DFT results

When Ir(Me-amd)(CO)2* → Ir(CH3NC(CH3)NCH2)(CO)2* + H* over Ir(111) at 6.2 preadsorbed CN per nm² (1.61 nm² cell, Me-amd: N,N'-dimethylacetamidinate) is calculated with RPBE//rev-vdW-DF2 (remark: the layer rearranges into a higher form than its reference, and a lower one may exist; the search may have missed a lower arrangement of the layer; it binds differently on the clean surface; the clean surface's cell may differ in width; the top lies below the separated reactants or products), the ΔΔE_TS (covered − clean, each vs. gas phase) is -1.62 eV. We ran optB88-vdW//rev-vdW-DF2 on the reaction Ru(CH2CHCH2)2(cod)* → Ru(CH2CHCH2)(CH2CCH2)(cod)* + H* on Ru(0001) precovered with 7.5 CO per nm² (1.59 nm² cell, cod: 1,5-cyclooctadiene) (remark: the same calculation in rev-vdW-DF2 missed its lab check on clean surfaces' barriers; the clean surface's value is doubtful; it binds differently on the clean surface) and found that its ΔΔE_TS (covered − clean, each vs. gas phase) is -0.13 eV.